- tetragonal LaMnGa₂ in P4/mmm: PBE (remark: doubtful: it includes the strain energy of another functional's geometry) E_form -0.22 eV per atom